Computed values

According to RPBE//rev-vdW-DF2, Ir(cod)Cp adsorbed on Ir(111) precovered with 1.2 (Cp) per nm² (1.61 nm² cell, cod: 1,5-cyclooctadiene) (remark: the same calculation in rev-vdW-DF2 missed its lab check on clean surfaces) has a formation energy (against Ir(cod)Cp(g)) of 0.59 eV.

According to hybrid DFT (HSE06), a near-interface interstitial H atom in the pseudomorphic Al0.25Ga0.75As-on-GaAs(001) stack (5.6 Å into the Al0.25Ga0.75As from interface 1, bonded to 1 As + 1 Ga at charge +1, bonded to 1 Al at charge -1, Fermi level at the VBM of GaAs, against H2 molecules) (remark: one site in one model; its depth differs with its charge; not checked against measurements) has a ΔHf (q = -1) of 2.14 eV.

According to RPBE//rev-vdW-DF2, Al(Me-amd)I adsorbed on Al-terminated NiAl(100) (Me-amd: N,N'-dimethylacetamidinate) (remark: the same calculation in rev-vdW-DF2 missed its lab check; some starts fell apart, so it may be short-lived) has a ΔEf (vs. Al(s), CH4(g), NH3(g), HI(g), H2(g)) of 2.00 eV.

According to DFT (r2SCAN), near-interface C interstitial in nitrided SiO2/4H-SiC on the polar faces (0.6 Å into the amorphous SiO2 from interface 2, the C face, (000-1), of 4H-SiC against nitrided SiO2, bonded to 1 C + 3 Si at charge +2, bonded to 1 C + 2 Si at charge -4, Fermi level at the VBM of 4H-SiC, against graphite) (remark: one site in one model; includes a wider rearrangement of the stack; not checked against measurements) has a ΔHf (q = 0) of 2.17 eV.

According to DFT (r2SCAN), substitutional N on the O site in amorphous Ga-Zn-O (Ga:Zn = 1:1) (O site, pre-defect bonds to Ga of 1.85/1.86/1.87 Å, EF = EC, vs. ½N2 and ½O2) (remark: a learned potential made the glass; not checked against measurements, and a related check on crystals missed; one site in one model) has a charged-state formation energy (q = +1) of 6.01 eV and a charged-state formation energy (q = -1) of 3.78 eV.

According to rev-vdW-DF2, the CH3C(CH2)(CH3)N adsorbate on the silicon-terminated (10-12) face of TaSi2 already covered by 15.7 additional silicon atoms per square nanometer (1.53 nm² surface supercell) (remark: this method missed its lab check on clean surfaces; the layer rearranges into a lower form than its reference; the layer has a lower arrangement that the search missed; the layer is metastable) has an E_form (ref. CH4(g), NH3(g), H2(g)) of 1.53 eV.

At the rev-vdW-DF2 level, Hf(cyclo[C(CH2)CHCHCHCH]) adsorbed on Hf/N-terminated HfN(100) (remark: this method missed its lab check) shows a formation energy with Hf(s), CH4(g) and H2(g) as reference states of 5.68 eV.

According to r2SCAN+rVV10//rev-vdW-DF2, CHOH adsorbed on Mo(110) precovered with 1.1 PhMe per nm² (1.75 nm² surface supercell) (remark: the same calculation in rev-vdW-DF2 missed its lab check on clean surfaces) has an E_form (ref. CH4(g), H2O(g), H2(g)) of 1.13 eV.

According to r2SCAN+rVV10//rev-vdW-DF2, SiH3SiHSiH3 adsorbed at 2.9 CH2CHCH2 nm⁻² precoverage on the Ni-terminated δ-Ni2Si(100) surface (axes b<a<c) (1.05 nm² surface supercell) (remark: the same calculation in rev-vdW-DF2 missed its lab check on clean surfaces; the layer rearranges into a higher form than its reference, and a lower one may exist; an adsorbate has partly split; an adsorbed state may be short-lived) has an energy of formation from SiH4(g) and H2(g) of -2.15 eV.

According to HISS, self-trapped holes (a peroxide at charge +2) in amorphous Ga-Zn oxide (Ga:Zn = 1:2) (mean over sites at the top of the valence band, Fermi level at the conduction band minimum, against the perfect film) (remark: a learned potential made the glass; not checked against measurements, and a related check on crystals missed) has a charged-state formation energy (q = +2) of 5.16 eV.